compound; space group; case; functional; remark; calculated Eg [eV]; experiment
HgZn2S2Se; Cm; -; hybrid DFT (HSE06); -; 1.0; -
CdHg3Se2Te2; Cmm2; on the lattice of MgHg3Se2Te2; revPBE0; doubtful: the run may have ended in a false, metastable or unconverged electronic or spin state; 0.4; -
PtNi₂Al; I4̄m2; -; rMS-RPBEl; -; 0.0; -
Zn2Y2Cu2As3P; Cm; +1% biaxial strain in the (001) plane; r2SCANh+SOC; -; 0.5; -
CaF2; Fm-3m; +3.38% shear strain between [001] and [110]; HSEsol; -; 9.3; unstrained CaF2 (Fm-3m): band gap = 11.8 eV
Mg4ZnS2Se3; Imm2; -1.5% biaxial strain in the (001) plane; hybrid DFT (HSE06); -; 3.6; -
barium zincate (BaZnO₂); Cmcm; -; hybrid DFT (HSE06); -; 3.8; -
Ta2O5; Pmmn; +2% uniaxial strain along [001]; hybrid DFT (HSE06); -; 4.1; unstrained Ta2O5 (phase not stated): band gap = 3.9 eV